Computed values

1. Cu3SiO4 in Cccm: r²SCAN+U net magnetic moment 0.0 μB per atom
2. Gd5Te7 in C2/m: r2SCAN meta-GGA (remark: the magnetic order is undecided) net magnetic moment 0.6 μB per atom
3. AuSb in Fm-3m: r2SCAN meta-GGA net magnetic moment 0.0 μB per atom
4. CaWN₃ in C2/m: r2SCAN meta-GGA net magnetic moment 0.0 μB per atom